First-principles data

Q: What does PBEsol+DMFT give for AgCoBa$_2$N (P4/mmm)?
A: The largest lasting magnetic moment of any d shell in the paramagnetic regime is 1.044 μ_B, the maximum short-time (τ = 0) d-shell moment is 1.786 μ_B and the quasiparticle mass enhancement is 2.632.

Q: What does DFT-PBEsol give for MnCuRbTe$_2$ (I$\bar{4}$m2) (under uniaxial strain of -2.4% in the [001] direction)?
A: The maximum spin magnetic moment on a single atom is 4.073 μ_B, the strain energy is 1.600 meV atom⁻¹ and the stress along the uniaxial loading direction (positive for tension) is -0.737 GPa.

Task: estimate the DFT-r2SCAN result for ZnBa$_3$As$_2$O (P4/mmm) (at 0.5 GPa).
Answer: electron band mass 0.48 mₑ

Task: estimate the mBEEF result for SnC6Si (Amm2) (+1% uniaxial strain along [010]).
Answer: refractive index n (λ = 193 nm) 1.032 and extinction coefficient at 193 nm 0.918